DFT results

PBEsol run on InB2N2As (space group Cm) finished: average As-site bond length (2 nearest neighbors) = 1.973 Å